{"formula": "a 4-atom Al cluster on TiN(111), with a full layer of O in the places of the next N", "case": "lowest form found, unreacted with the surface", "xc": "r2SCAN+rVV10", "remark": "this method missed its lab check; a larger cell may hold a lower, longer shape; an idealized termination", "energy per atom to break the cluster up completely into isolated adatoms on the surface [eV]": -0.14, "adatom detachment energy (one atom, final state an isolated adatom) [eV]": 0.22, "excess energy per atom relative to the bulk metal [eV]": 0.14, "cohesive energy per atom of the adsorbed cluster, including its bonding to the surface, vs. free atoms (positive = bound) [eV]": 3.60, "E_2 + E_2 − EN (adsorbed clusters, N the total number of atoms) [eV]": 0.26}
{"formula": "5-atom Ir cluster on CH3-terminated Si(111), with one CH3 per top-layer Si atom", "case": "lowest form found, unreacted with the surface", "xc": "rev-vdW-DF2", "remark": "the same calculation in r2SCAN+rVV10 missed its lab check; may include a change of the surface itself; an atom lies within the surface; includes the cost of raising sunken adatoms to the surface; rests on an intact structure that is metastable against reacting with the surface", "energy per atom to break the cluster up completely into isolated adatoms on the surface [eV]": 0.29, "adatom detachment energy (one atom, final state an isolated adatom) [eV]": 1.03}
{"formula": "a 2-atom Rh cluster on α-cristobalite SiO2(101) with 4.9 Si-H per nm²", "case": "lowest form found, including any reaction with the surface", "xc": "PBEsol", "remark": "the same calculation in r2SCAN+rVV10 missed its lab check; it reacts with the surface, and a lower structure may well be missing", "energy per atom to break the cluster up completely into isolated adatoms on the surface [eV]": 1.08, "excess energy per atom relative to the bulk metal [eV]": 2.28, "cohesive energy per atom of the adsorbed cluster, including its bonding to the surface, vs. free atoms (positive = bound) [eV]": 4.40}